- wurtzite ZnO with S on 4.17% of the anion sites, stress-free, Zn48O46S2 cell, lowest unconstrained path found for polarization reversal in 48 formula units: HSE06 on r²SCAN+rVV10 geometries (remark: not checked against measurements) energy barrier for polarization reversal 50.9 meV per formula unit
- NaCl (Fm-3m), in tension along [110], other stresses relaxed: r2SCAN meta-GGA (remark: past the first instability in r2SCAN) true stress in tension at 28.7% strain 5.73 GPa, true stress in tension at 30% strain 5.75 GPa, true stress in tension at 32.5% strain 5.74 GPa, true stress in tension at 35% strain 5.70 GPa, true stress in tension at 37.5% strain 5.59 GPa
- gaseous SiH3(Me-amd), name: (N,N'-dimethylacetamidinato)silane: binary-encounter-Bethe (BEB) theory on G0W0 levels//ωB97X-D3(BJ) (remark: this method missed its lab check) maximum total ionisation cross section by electron impact 20.1 Å²
- amorphous Ga2O3, O atom (bonded to 3 Ga at 1.86 to 1.92 Å), pristine structure from quench run 5: LAK on r²SCAN geometries (remark: such values missed their lab check; a learned potential made the glass) C_Q (e²qQ/h) of ¹⁷O 5.20 MHz
- gas-phase protolysis Mo((CH3)3CN)2Cl2 + HI → Mo((CH3)3CN)2ClI + HCl: ωB97X-D3(BJ) entropy change of the reaction at 298 K and 1 bar -0.8 J/(mol K), zero-point energy correction to the reaction enthalpy 2.4 kJ/mol
- nickel disilicide (NiSi2) (Fm-3m, no. 225), nitrogen interstitial defect, ground-state configuration, N adjacent to 2 Si and 1 Ni, for NH3 reacting to give dissolved N and free H2: PBEsol on rescaled r²SCAN geometries (remark: not checked against measurements) energy of solution ΔE_sol (ZPE not included) 2.63 eV, dissolution energy with r2SCAN zero-point correction 2.24 eV
- amorphous In-Ga-Zn-O (In:Ga:Zn = 1:1:2), O atom (of those within 4 Å) whose 1s level changes most at an O vacancy (charge 0): r²SCAN with a full core hole (remark: such values missed their lab check; a learned potential made the glass; some sites may ionize in a larger cell; some sites aren't minima in HSE06; some sites include a lasting rearrangement of the glass) site-matched ΔE0 of the O K edge onset relative to the pristine host, averaged over 3 sites bonded to 1 In, 1 Ga and 1 Zn 0.00 eV, site-matched ΔE0 of the O K edge onset relative to the pristine host, averaged over 7 sites bonded to 1 In, 1 Ga and 2 Zn -0.11 eV, mean shift of the O K-edge absorption onset for the 3 sites coordinated by 1 In and 3 Zn, relative to the same atom in the defect-free structure -0.15 eV, mean O K-edge XAS centroid shift over 32 sites, relative to the same atom in the defect-free structure 0.00 eV, minimum signed shift among 32 sites of the O K-edge NEXAFS centroid from that of the same atom in the defect-free cell -0.38 eV, shift in the center of gravity of the O K-edge absorption spectrum relative to the same atom in the defect-free structure, highest value among 32 sites 0.67 eV
- a-Nb2O5, reaction Nb-O + HF → Nb-F + H-O of one molecule with one Nb-O bond, a single 1.88 Å bond, picked for its low product energy, between the attacked Nb (bound to 5 O) and the leaving O (bound to 2 Nb, bond angle 99°): PBE0-D3(BJ) on r²SCAN+rVV10 geometries (remark: the same calculation in r2SCAN+rVV10 missed its lab check on reaction energies; a learned potential made the glass; other bonds change too; the search is unsure in glasses with a metal; the molecule splits at another bond first; the attacked bond doesn't fully break) energy of reaction from the separated gas molecule and glass, negative when energetically favored -1.54 eV
- amorphous HfOF2, reaction Hf* + CO(g) → Hf(CO)* at a top Hf atom (originally bonded to 6 F), 1.39 nm² surface cell: RPBE//r²SCAN+rVV10 (remark: not checked against measurements; a state may be metastable; one site of one small amorphous model) ΔE of ligand uptake 0.68 eV
- β-Si3N4(0001) (6.0 OH/nm², 6.0 NH/nm²), ordered monolayer of the silanetriol C12H25F3O3Si (O-H* + R-Si(OH)3 → O-Si(OH)2R* + H2O, R = 12,12,12-trifluorododecyl), 4 molecules per square nanometre, with 2 in the computational cell: rev-vdW-DF2 (remark: the silanes aren't cross-linked) N_gauche in the tails 0 per cell, avg. no. of bonds to substrate 1 per molecule, bond length ⟨r(Si_mol–O_surf)⟩ 1.65 Å
- hydroxylated monoclinic HfO2(001) (bridging OH density 7.6 nm⁻²), band of the bend of OH bonded to two Hf (the 4th highest in wavenumber of 4 such; one mode per cell) at the reacting site after the step O-H* + MoO2Cl2 → O-MoO2Cl* + HCl, cell area 1.1 nm²: rev-vdW-DF2 (remark: not checked against measurements; the product may have lower forms) IR intensity per cell with the field normal to the surface 9.1 km/mol
- scission of surface-bound Co(CO)(NO) into surface-bound Co(CO) and NO on the Al/Co termination of CoAl(110): harmonic transition-state theory on optB88-vdW//rev-vdW-DF2 (remark: the same calculation in rev-vdW-DF2 missed its lab check on barriers; a ligand is bound by another atom than usual; the saddle has no imaginary mode on a rigid slab) log10 kf(200 °C) in s⁻¹ 7.5, log10 kf(300 °C) in s⁻¹ 8.4, log10 kf(400 °C) in s⁻¹ 9.1
- pristine (100) face of ZrN, ordered monolayer of the phosphonic acid C18H39O3P (R-PO(OH)2 → RPO3H* + ½ H2, R = octadecyl), 4.77 molecules per square nanometre, with 1 in the computational cell: rev-vdW-DF2 (remark: this kind of calculation missed its lab check) film thickness from the topmost atom of the uncoated substrate to the topmost atom of the monolayer, ignoring hydrogen 23.7 Å
- clean Mo(110), band of the C-C stretch of CH bonded to two C, Mo and Pt (mixed with the bend of CH bonded to two C and three Mo; skeletal bend at CH bonded to two C and three Mo; the lower in wavenumber of 2 such; one mode per cell) at the reacting site after the step Pt(MeCp)Me3 → Pt(MeCp)Me2* + Me*, cell area 1.1 nm²: r²SCAN+rVV10 (remark: such values missed their lab check in r2SCAN+rVV10; other bonds also changed, which the equation doesn't show; the product may have lower forms) ν̃_harm 776 cm⁻¹
- 4H-SiC (P63mc), interstitial Al, 4H polytype, charge +1, no free-carrier scattering, 1e20 defects/cm³, 300 K, relaxation-time approximation: PBEsol (partly with r²SCAN force constants) + T-matrix and Boltzmann transport (remark: the same calculation in r2SCAN missed its lab check on dopants that give free carriers; the defect's scattering is probably a little low; from a small supercell, whose images affect the defect strongly) frequency at which the cumulative κL reaches 50% of its total 2.6 THz, phonon MFP Λ at κ_cum/κL = 50% 1700 nm
- cubic indium sesquioxide, defect pair of the indium vacancy and nitrogen replacing oxygen, charge +1, spin 1/2, on the In site with 6 O at a mean 2.19 Å, about C1 symmetry, nucleus: In with 5 O at 2.08 to 2.22 Å, 3.43 Å from the atom with the most spin: r²SCAN on HSE06 geometries (remark: this charge is never the stable one; the sign means little, as η is near 1) NQCC of ¹¹⁵In 137 MHz
- titanium (Ti) (P63/mmc, no. 194), isolated [0001] nanowire with a diameter of 0.58 nm, made, 7 atoms/cell: r2SCAN meta-GGA (remark: partly reconstructed from the ideal cut; a lower magnetic state may have been missed; magnetic here, unlike the bulk, perhaps spuriously) maximum magnetic moment per atomic site 1.60 μB, minimum atomic magnetic moment m_min (negative when opposite to the largest moment) -1.26 μB, net magnetic moment per 7-atom cell (sum of atomic moments) 1.62 μB
- the 180° domain wall on (11-20) in wurtzite Al0.750Lu0.250N, the armchair inversion boundary, one random arrangement of 240 sites: r²SCAN+rVV10 (remark: not checked against measurements) domain wall energy per unit area 265 mJ/m², average activation energy per unit wall area for moving a flat domain wall by one step 198 mJ/m²
- AlTi2N (P63/mmc, no. 194), Pt_i diffusion: r2SCAN meta-GGA Q_Bader(Pt), lowest-energy state -3.61 e, magnetic moment of the platinum atom in the minimum-energy configuration 0 μB, relaxation volume Ω_rel of the lowest-energy state 15.7 Å3, shortest Pt-Al distance in the lowest-energy state 2.27 Å, shortest Pt-Ti distance in the lowest-energy state 2.81 Å
- Al(N(CH3)2)3 adsorbed on Al/Ni-terminated NiAl(110) precovered with 3.0 (Cp) per nm², surface cell area 1.64 nm²: rev-vdW-DF2 Bader charge on the adsorbate (net) 0.03 e, adsorbate-induced work function change 0.17 eV, maximum harmonic vibrational wavenumber of the adsorbate 3011 cm⁻¹
- wurtzite AlN with Sr on 12.5% of the cation sites and Ti on 12.5% of the cation sites, stress-free, one quasi-random Al36Sr6Ti6N48 cell, uniform polarization reversal through the layered hexagonal structure: r²SCAN+rVV10 V‡ per cation site 22.25 Å3, ratio of lattice constants c/a at the transition state 1.232, calculated Eg (at the transition state) 1.61 eV
- low-density non-crystalline InGaZnO4 (mass density 5.24 g/cm³), Zn atom (neighbours O at 1.91, 1.98 and 2.05 Å; H at 1.62 Å; nearest metal Zn at 2.76 Å; 1.62 Å from the defect) at an O vacancy with one H 2.6 Å away (charge -1; as H on metal; the missing O was bonded to 2 In and 2 Zn; the metals nearest to the vacant site are In at 1.6 Å, In at 2.0 Å, Zn at 2.2 Å, Zn at 2.3 Å and Ga at 3.4 Å): LAK ΔSCF on r²SCAN geometries (remark: not checked against measurements; a learned potential made the glass; metals trap two of the electrons, and in HSE06 such forms are almost never as stable as charge +1; without the cell's charged background, about 0.2 eV higher per unit of positive charge) Zn 2p core-level shift (CLS) from the mean Zn binding energy in the pristine film -0.24 eV
- α-cristobalite SiO2(101) with 4.9 single silanols per nm², band of the bend of OH bonded to Si (mixed with the motion of the slab's own bonds; one mode per cell) at the reacting site before the step O-HfCl3* + H → O-HfCl2* + HCl (earlier: HfCl4 binds at O-H and loses Cl as HCl), 1.6 nm² cell: DFT (PBEsol) (remark: not checked against measurements; less sure, as it couples to atoms that were held) IR intensity per cell with the field normal to the surface 41 km/mol
- parallel bilayer of GaSe-type AlSe on GaSe in AbbA BccB stacking, stacking listed bottom to top, anions in uppercase, layers strained to a common in-plane lattice constant: HSE06 on r²SCAN+rVV10 geometries (remark: not checked against measurements) VBM relative to the vacuum level above (at 0.18 of the way from Γ to K) -6.032 eV, share of the VBM partial charge density in layer 1 from the bottom 60 %, share of the VBM partial charge density in layer 2 from the bottom 40 %, M-point conduction-band minimum (CBM) measured from the upper-surface vacuum level -3.729 eV, layer-projected weight of the conduction band minimum (CBM) on layer 1 from the bottom 10 %, layer-projected weight of the conduction band minimum (CBM) on layer 2 from the bottom 90 %
- Ta at the Σ3 (111)[1-10] symmetric tilt grain boundary in bcc W, substituting for W, 2.87 solute atoms per nm²: r2SCAN meta-GGA shortest Ta-W contact 2.89 Å, Bader-analysis charge state of the tantalum solute (negative = electrons gained) 1.00 e, dilation normal to the GB plane relative to the clean GB 0.06 Å
- lone Ru atom adsorbed on Pt(111) with both in-plane lattice constants expanded by 3%: transition-state theory on r²SCAN+rVV10 with PBEsol's prefactor (remark: not checked against measurements; the slab's magnetism may be an artefact) site-to-site jump frequency per path along the easiest direction at 25 °C 160000 s⁻¹, site-to-site jump frequency per path along the easiest direction at 100 °C 4.9e+06 s⁻¹, site-to-site jump frequency per path along the easiest direction at 250 °C 2.5e+08 s⁻¹, site-to-site jump frequency per path along the easiest direction at 400 °C 2.2e+09 s⁻¹
- AlGaSb2 (P-4m2, no. 115), scandium replacing aluminum, alloy with ordered site occupancies, growth conditions best suited to forming the defect, μ_Sc − μ_Sc(elemental) = -2.27 eV, μ_Al − μ_Al(elemental) = -0.48 eV: r²SCAN+rVV10 with HSE06 band edges (remark: not checked against measurements) defect formation energy at the valence band maximum (q = 0) 1.62 eV, defect formation energy at the valence band maximum (q = -1) 3.11 eV, formation energy with the Fermi level at midgap 1.62 eV
- monoclinic HfO2(010) with tungsten(110) top and bottom electrodes, W atom (bonded to 10 W at 2.64 to 3.15 Å and 1 Hf at 3.18 Å; 3.8 Å from the defect's centre; in the electrode's outer plane) at C on O's site (1.4 Å outside the electrode's outer plane) in a stack: PBEsol ΔSCF on r²SCAN geometries (remark: atoms' shifts narrowly missed their lab check; one small model of the interface; atoms move off their sites) W 4f7/2 core-electron binding energy (CEBE) from the Fermi level, with one-line calibration to experiment 30.64 eV, W 4f binding energy shift with respect to the average peak position within the electrode without the defect -0.45 eV, initial-state component of the W 4f binding-energy shift, referenced to the average peak position inside the electrode in the defect-free structure -0.30 eV, ΔEB(W 4f), final-state component, with zero at the mean line inside the electrode of the defect-free stack -0.15 eV
- Ge–N bond scission in GeF3-NHGe(OH)3 (oxidized Ge nitride surface cluster) by aqueous HF in the presence of H3O⁺, associative reaction path, 1 M etchant as a preformed complex, 3 added explicit waters: B3LYP-D4/C-PCM (remark: this method missed its lab check; rough, as its top isn't a saddle) increase in Gibbs energy at 25 °C across the pair of points setting the barrier in ωB97M-V 55.6 kJ/mol
- gas-phase ion-pair formation e⁻ + VCp(OH) → VCp⁺ + OH⁻ + e⁻: PBE0-D3(BJ)//ωB97X-D3(BJ) (remark: not checked against measurements) thermodynamic threshold energy at 0 K 9.35 eV
- amorphous oxide of In and Zn in the atomic ratio 1:3, O atom (bonded to 2 In and 2 Zn; 2.99 Å from the defect) at an O vacancy holding one H (charge -1; as H on metal; the missing O was bonded to 3 In and 1 Zn; nearest metals In at 1.6 Å, In at 2.0 Å, Zn at 2.3 Å, In at 2.7 Å and In at 3.6 Å): r2SCAN meta-GGA (remark: such values missed their lab check; a learned potential made the glass; it may ionize in a larger cell; metals trap two of the electrons, and in HSE06 such forms are almost never as stable as charge +1) C_Q (e²qQ/h) of ¹⁷O 2.73 MHz, EFG asymmetry parameter η 0.25
- adsorbed CH3F on ZrSi2(021) (axes c < a < b) with Si termination: rev-vdW-DF2 ZPE change on adsorption 0.03 eV, Bader charge on the adsorbate (net) -0.07 e, Δφ on adsorption at 0.92 nm² per adsorbate -0.72 eV, maximum harmonic vibrational wavenumber of the adsorbate 3069 cm⁻¹